* ScTiSb (space group I4/mmm): r2SCAN+rVV10 magnetic moment 0.00 Bohr magnetons per atom